Computed values

* BaInGaO4 (No. 74): r²SCAN+D4 (remark: doubtful: it includes the strain energy of another functional's geometry) E_mix (ref. BaIn2O4 and BaGa2O4, both Fd-3m) -0.235 meV per atom